DFT results

crystal  space group  system  functional  remark  result
Ti2Co4IrPt  P4/mmm  -  optB86b-vdW  -  density of states within about 0.2 eV of the Fermi level 1.034 states/eV per atom
Cu3ScP2  No. 164  cell parameters taken from YCu3P2  r2SCAN+rVV10+SOC  -  density of states within about 0.2 eV of the Fermi level 0.083 states/eV per atom
silicon(IV) selenide  No. 194  -  r2SCAN+D3(BJ)  doubtful: it relaxed to a cell whose proportions differ from the given one's by over 8%  density of states within about 0.2 eV of the Fermi level 0.280 states/eV per atom; energy relative to the I-42d structure 534.8 meV/atom
NiCrW  No. 74  +2% biaxial strain parallel to (010)  LDA (VWN)  -  density of states within about 0.2 eV of the Fermi level 1.153 states/eV per atom
Sn8Ni  No. 189  -  GGA-PBEsol  -  density of states within about 0.2 eV of the Fermi level 0.433 states/eV per atom; shear modulus (Hill average) 11.71 GPa; Young's modulus (Hill average) 32.77 GPa; elastic constant C11 67.38 GPa; elastic constant C12 52.88 GPa; elastic constant C13 40.22 GPa
Nb2WS6  No. 187  under an applied pressure of 1.5 GPa  GFN1-xTB (tight binding)  doubtful: it relaxed to a cell whose proportions differ from the given one's by over 8%  density of states within about 0.2 eV of the Fermi level 0.520 states/eV per atom
In2NiCu2Ag3  No. 160  under an applied pressure of 10 GPa  r2SCAN meta-GGA  -  density of states within about 0.2 eV of the Fermi level 0.271 states/eV per atom
CoIr2Pd2  I4/mmm  -  DFT-LDA  -  density of states within about 0.2 eV of the Fermi level 1.525 states/eV per atom; spin polarisation near the Fermi level -4.54 %; largest spin moment on one atom 0.921 μB
B20 CrGe  P213  spins parallel  optB86b-vdW  -  density of states within about 0.2 eV of the Fermi level 0.978 states/eV per atom; spin polarisation near the Fermi level 35.21 %; largest spin moment on one atom 0.891 μB
Ga2CuRu4Mn  No. 123  -  DFT-LDA  -  density of states within about 0.2 eV of the Fermi level 0.941 states/eV per atom; spin polarisation near the Fermi level 6.03 %; largest spin moment on one atom 2.336 μB
Hf5W2  R-3m  -  GGA-PBEsol  doubtful: the cells may differ in a second way, such as a distortion that only some of them made, so their differences needn't come from the stated change  density of states within about 0.2 eV of the Fermi level 1.389 states/eV per atom; shear modulus (Hill average) 30.36 GPa; Young's modulus (Hill average) 84.92 GPa; elastic constant C11 187.4 GPa; elastic constant C12 111.5 GPa; elastic constant C13 113.5 GPa
MoVHf3C5  No. 8  -  HSE06 hybrid DFT  -  density of states within about 0.2 eV of the Fermi level 0.226 states/eV per atom
A15 triniobium germanide  No. 223  -0.5% biaxial strain parallel to (111)  SG4  doubtful: the cells may differ in a second way, such as a distortion that only some of them made, so their differences needn't come from the stated change  density of states within about 0.2 eV of the Fermi level 1.360 states/eV per atom
Co2Ru3Si5  No. 166  -  N12  -  density of states within about 0.2 eV of the Fermi level 0.528 states/eV per atom; spin polarisation near the Fermi level 40.69 %; largest spin moment on one atom 0.603 μB
SnBiPd  No. 160  -  r2SCAN meta-GGA  -  density of states within about 0.2 eV of the Fermi level 0.456 states/eV per atom
W2B  I4/mcm  -2.25% uniaxial strain along [001]  TPSS  -  density of states within about 0.2 eV of the Fermi level 0.593 states/eV per atom
CoFeTaTi  No. 216  -  DFT-LDA  -  density of states within about 0.2 eV of the Fermi level 1.158 states/eV per atom; mean Fermi velocity 2.802 10⁵ m/s; spin polarisation near the Fermi level 7.21 %; shear modulus (Hill average) 49.52 GPa; Young's modulus (Hill average) 138.5 GPa; elastic constant C11 273.0 GPa
AgAu4La  No. 216  -  DFT-LDA  -  density of states within about 0.2 eV of the Fermi level 0.492 states/eV per atom
ZnAuLi3  No. 15  cell parameters taken from Pd3AuZn  r2SCAN meta-GGA  -  density of states within about 0.2 eV of the Fermi level 0.315 states/eV per atom
ZnRu4V3  No. 166  -  r2SCAN+SOC  -  density of states within about 0.2 eV of the Fermi level 0.658 states/eV per atom
ZnTiSc2N  No. 123  -4.5% axial strain along [001] at fixed cross-section  vdW-DF-C09  -  density of states within about 0.2 eV of the Fermi level 0.624 states/eV per atom
Au2Rh2Pb4CN  No. 139  -  OFR2  doubtful  density of states within about 0.2 eV of the Fermi level 0.385 states/eV per atom
AlTi5C2  No. 187  -  GGA-PBEsol  -  density of states within about 0.2 eV of the Fermi level 0.456 states/eV per atom
Sc4SbS3  No. 25  -  GGA-PBEsol  -  density of states within about 0.2 eV of the Fermi level 0.526 states/eV per atom; shear modulus (Hill average) 56.57 GPa; Young's modulus (Hill average) 141.0 GPa; Poisson's ratio (Hill average) 0.246; longitudinal speed of sound in a polycrystal 6.276 km/s; transverse speed of sound in a polycrystal 3.640 km/s
SnInCu  No. 99  under an applied pressure of 4 GPa  WC  -  density of states within about 0.2 eV of the Fermi level 0.397 states/eV per atom
CoPt4CrP  No. 123  -  GGA-PBEsol  doubtful  density of states within about 0.2 eV of the Fermi level 1.127 states/eV per atom; spin polarisation near the Fermi level 87.43 %; largest spin moment on one atom 2.567 μB
Pd3Ba2O5  No. 65  under an applied pressure of 5 GPa  GGA-PBEsol  -  density of states within about 0.2 eV of the Fermi level 0.575 states/eV per atom
Fe3N2  No. 167  120° magnetically ordered state  DFT-LDA  -  density of states within about 0.2 eV of the Fermi level 1.181 states/eV per atom; largest spin moment on one atom 0.000 μB
BiCu3  No. 194  -  r2SCAN meta-GGA  -  density of states within about 0.2 eV of the Fermi level 0.297 states/eV per atom
NbZrP2  No. 187  under an applied pressure of 5 GPa  r2SCAN meta-GGA  -  density of states within about 0.2 eV of the Fermi level 0.613 states/eV per atom; mean Fermi velocity 3.708 10⁵ m/s
Ni5MgBaP2  No. 123  +1% axial strain along [110] at fixed cross-section  DFT-LDA  -  density of states within about 0.2 eV of the Fermi level 0.676 states/eV per atom
InAl2Ru5  No. 65  cell parameters taken from Ni5Al2In  GGA-PBEsol  -  density of states within about 0.2 eV of the Fermi level 1.015 states/eV per atom